{"formula": "BiF2Cl", "case": "slab model of the (001) surface, thickness: approx. 14 Å, indexing: ordered cell, substitution: Br for outermost F", "xc": "DFT-HSE06", "calculated direct gap E_g,dir [eV]": 4.121}
{"formula": "Ti2Rh2ZnCu", "sg": "C2/m, No. 12", "xc": "PET-OMat-S (machine-learned potential)", "bulk modulus B_0 [GPa]": 154}